First-principles data

According to HSE06 hybrid DFT, B on Ga's site next to In on Ga's site in wurtzite GaN (P63mc) (charge +1, spin 1/2, about C1 symmetry, nucleus: N with 3 Ga at 1.93 Å, with the most spin) has an isotropic ¹⁴N hyperfine coupling a of 31.5 MHz, an axial ¹⁴N hyperfine coupling b (A∥ = a + 2b) of 37.5 MHz, a quadrupole coupling eQVzz/h of ¹⁴N of 4.55 MHz, a field-gradient asymmetry η of 0.01, a net spin on the atom (in its Voronoi cell) of 0.819 electrons and a net s spin on the atom (in its PAW sphere) of 0.022 electrons. At the DD-PBE0 on HSE06 geometries level, the N_{i}–Y_{Al} complex in wurtzite AlN (charge +2, spin 1/2, about C1 symmetry, nucleus: N with 4 Al at 1.86 to 1.89 Å, 2.69 Å from the atom with the most spin) shows an isotropic ¹⁴N hyperfine coupling a of 7.97 MHz, an axial ¹⁴N hyperfine coupling b (A∥ = a + 2b) of 2.74 MHz, a quadrupole coupling eQVzz/h of ¹⁴N of 0.33 MHz and a net spin on the atom (in its Voronoi cell) of 0.049 electrons. According to DD-PBE0 on HSE06 geometries, the C_{N}–C_{N} complex in hexagonal BN (at the measured lattice, charge +1, spin 1/2, about C2v symmetry, nucleus: N with 3 B at 1.42 to 1.46 Å, 2.56 Å from the atom with the most spin) has an isotropic ¹⁴N hyperfine coupling a of 4.51 MHz, an axial ¹⁴N hyperfine coupling b (A∥ = a + 2b) of 6.68 MHz, a quadrupole coupling eQVzz/h of ¹⁴N of 1.08 MHz and a net spin on the atom (in its Voronoi cell) of 0.124 electrons.